With EAM (force field), we obtain for tetragonal Pd6AuPt (P4/mmm) an isotropic shear modulus μ (Hill approximation) of 49.63 GPa, a Hill-averaged Young's modulus of 136.9 GPa, a single-crystal elastic constant C11 of 231.0 GPa, a single-crystal elastic constant C12 of 172.1 GPa, a single-crystal elastic constant C13 of 167.6 GPa and a single-crystal elastic constant C33 of 222.2 GPa. With PET-OMat-S (machine-learned potential), we obtain for tetragonal Zr8Ru3Pd (P4/mmm) (at the lattice parameters of Ti8Ru3Pd) an isotropic shear modulus μ (Hill approximation) of 98.57 GPa, a Hill-averaged Young's modulus of 266.1 GPa, a single-crystal elastic constant C11 of 442.5 GPa, a single-crystal elastic constant C12 of 247.0 GPa, a single-crystal elastic constant C13 of 234.5 GPa and a single-crystal elastic constant C33 of 361.9 GPa. With MACE-MPA-0 (machine-learned potential), we obtain for hexagonal Zr3Ni3Ge2Si (P-62m) an isotropic shear modulus μ (Hill approximation) of 80.20 GPa, a Hill-averaged Young's modulus of 206.6 GPa, a single-crystal elastic constant C11 of 234.7 GPa, a single-crystal elastic constant C12 of 117.7 GPa, a single-crystal elastic constant C13 of 125.2 GPa and a single-crystal elastic constant C33 of 260.6 GPa. With PET-OMAD-S (machine-learned potential), we obtain for hexagonal ordered Hf0.75Ti0.25P (P-6m2) (P-6m2 chemical order, 50% hetero-pairs) an isotropic shear modulus μ (Hill approximation) of 80.75 GPa, a Hill-averaged Young's modulus of 204.6 GPa, a Γ-point frequency of the computational cell's topmost phonon branch of 404.2 cm-1, an energy relative to the P3m1 ordering of -0.075 meV/atom, a Poisson's ratio (Voigt–Reuss–Hill average) of 0.267 and a longitudinal sound speed in the polycrystalline material of 5.407 km/s. With PET-MAD-S 1.6 (machine-learned potential), we obtain for trigonal Pb3SSe2 (P-3m1) an isotropic shear modulus μ (Hill approximation) of 23.85 GPa, a Hill-averaged Young's modulus of 61.80 GPa, a single-crystal elastic constant C11 of 81.08 GPa, a single-crystal elastic constant C12 of 29.15 GPa, a single-crystal elastic constant C13 of 41.02 GPa and a single-crystal elastic constant C33 of 68.25 GPa. Calculations on triclinic RbPH (P1) (at the lattice parameters of CsPH) with PBEsol yield an isotropic shear modulus μ (Hill approximation) of 4.05 GPa, a Hill-averaged Young's modulus of 9.89 GPa, a Poisson's ratio (Voigt–Reuss–Hill average) of 0.220, a longitudinal sound speed in the polycrystalline material of 2.314 km/s and a polycrystalline shear wave velocity of 1.387 km/s. With PET-OMat-S (machine-learned potential), we obtain for orthorhombic gallium orthovanadate (GaVO4) (Pnc2) an isotropic shear modulus μ (Hill approximation) of 64.87 GPa, a Hill-averaged Young's modulus of 173.2 GPa, a Poisson's ratio (Voigt–Reuss–Hill average) of 0.335, a longitudinal sound speed in the polycrystalline material of 7.229 km/s, a polycrystalline shear wave velocity of 3.600 km/s and an elastic Debye temperature θD of 554.4 K. With PET-OMat-S (machine-learned potential), we obtain for tetragonal NbIr2Co (P4/mmm) an isotropic shear modulus μ (Hill approximation) of 161.9 GPa, a Hill-averaged Young's modulus of 404.0 GPa, a single-crystal elastic constant C11 of 419.7 GPa, a single-crystal elastic constant C12 of 181.9 GPa, a single-crystal elastic constant C13 of 193.0 GPa and a single-crystal elastic constant C33 of 424.4 GPa. With PET-OMat-S (machine-learned potential), we obtain for Cs2WF5 (P4/mmm) an isotropic shear modulus μ (Hill approximation) of 9.57 GPa, a Hill-averaged Young's modulus of 24.66 GPa, a single-crystal elastic constant C11 of 26.79 GPa, a single-crystal elastic constant C12 of 6.19 GPa, a single-crystal elastic constant C13 of 8.66 GPa and a single-crystal elastic constant C33 of 105.9 GPa. With PBEsol, we obtain for tetragonal RbLiCdSe2 (I-4m2) an isotropic shear modulus μ (Hill approximation) of 13.05 GPa, a Hill-averaged Young's modulus of 33.22 GPa, a single-crystal elastic constant C11 of 57.41 GPa, a single-crystal elastic constant C12 of 9.00 GPa and a single-crystal elastic constant C13 of 12.74 GPa. With PET-OMat-S (machine-learned potential), we obtain for tetragonal NbMo8 (I4/mmm) an isotropic shear modulus μ (Hill approximation) of 103.6 GPa, a Hill-averaged Young's modulus of 271.4 GPa, a single-crystal elastic constant C11 of 418.4 GPa, a single-crystal elastic constant C12 of 149.0 GPa, a single-crystal elastic constant C13 of 147.6 GPa and a single-crystal elastic constant C33 of 422.1 GPa. Calculations on rhombohedral Ga5B2P4Sb3 (R3m) with MACE-MPA-0 (machine-learned potential) yield an isotropic shear modulus μ (Hill approximation) of 34.84 GPa, a Hill-averaged Young's modulus of 90.21 GPa, a single-crystal elastic constant C11 of 123.0 GPa, a single-crystal elastic constant C12 of 45.37 GPa, a single-crystal elastic constant C13 of 45.82 GPa and a single-crystal elastic constant C33 of 140.4 GPa. With EAM (force field), we obtain for tetragonal Pt3PdCo4 (P4mm) an isotropic shear modulus μ (Hill approximation) of 64.46 GPa, a Hill-averaged Young's modulus of 176.4 GPa, a single-crystal elastic constant C11 of 333.7 GPa, a single-crystal elastic constant C12 of 158.7 GPa, a single-crystal elastic constant C13 of 199.7 GPa and a single-crystal elastic constant C33 of 237.7 GPa. With PET-OMat-S+D3(BJ) (machine-learned potential), we obtain for cubic silicon tetrahydride (SiH4) (I-43m) an isotropic shear modulus μ (Hill approximation) of 3.12 GPa, a Hill-averaged Young's modulus of 8.30 GPa, a single-crystal elastic constant C11 of 8.50 GPa, a single-crystal elastic constant C12 of 7.80 GPa, a single-crystal elastic constant C44 of 8.80 GPa and a Poisson's ratio (Voigt–Reuss–Hill average) of 0.328. Calculations on trigonal In3AlGa2As3Sb3 (P31m) with PBEsol yield an isotropic shear modulus μ (Hill approximation) of 27.31 GPa, a Hill-averaged Young's modulus of 70.06 GPa, a single-crystal elastic constant C11 of 93.97 GPa, a single-crystal elastic constant C12 of 38.41 GPa, a single-crystal elastic constant C13 of 26.63 GPa and a single-crystal elastic constant C33 of 112.0 GPa. With PET-OMAD-S (machine-learned potential), we obtain for tetragonal LuHgSn2 (P4/nmm) an isotropic shear modulus μ (Hill approximation) of 25.95 GPa, a Hill-averaged Young's modulus of 68.74 GPa, a single-crystal elastic constant C11 of 96.12 GPa, a single-crystal elastic constant C12 of 59.98 GPa, a single-crystal elastic constant C13 of 45.57 GPa and a single-crystal elastic constant C33 of 94.13 GPa.